First-principles data

[GGA-PBEsol] Cd₂O₈Si₂Sn (space group C2/m), S(O) defect (site 2 of 4), 1-in-16 replacement: substitution energy = 3.6 eV